First-principles data

Crystal; System; Theory; Remark; Mean ICOHP for Cl-Hf pairs where the added Cl binds to 2 Hf [eV]; ⟨ICOBI⟩(Cl–Hf), added Cl, CN_Hf = 2
aminated monoclinic HfO2(001), with 3.8 bridging NH2 and 3.8 bridging OH per nm², after adsorbing 3.8 HCl per nm²; 1.05 nm² cell; r²SCAN+rVV10; "a rebuilt layer, which a real surface needn't reach; from a provisional projection; the starting surface has a lower form"; -2.65; 0.38